{"compound": "Y2Co3Al9", "space_group": "C2/c", "method": "r²SCAN", "electrons per atom (filled shells, Y 4d)": 2.5, "band centre from the Fermi level (filled shells, Y 4d) [eV]": -2.26, "electrons per atom (filled shells, Co 3d)": 8.1, "band centre from the Fermi level (filled shells, Co 3d) [eV]": -1.43, "electrons per atom (filled shells, Al 3p)": 2.2, "band centre from the Fermi level (filled shells, Al 3p) [eV]": -3.30}
{"compound": "Ca6VO8", "space_group": "I4/mmm, No. 139", "method": "r2SCAN+U", "hole mass (in the ab plane) [m_e]": 5.4, "hole mass (along c) [m_e]": 2.8}